{"formula": "Bi2MgMnO6", "sg": "P21/c", "xc": "DFT-HSE06", "computed min. direct gap [eV]": 2.74, "computed SOC-corrected band gap [eV]": 2.32}